Calculated properties

formula, space group, method, bulk modulus B0 [GPa]
Hf2CN, P4/mmm, PBEsol, 275